Computed values

- SrAl₂As₂ (R3̄m, No. 166): r2SCAN+rVV10 shifted to the HSE06 gap real part of the refractive index at 589 nm with the electric field perpendicular to c 3.66, refractive index along the c axis at 589 nm 4.20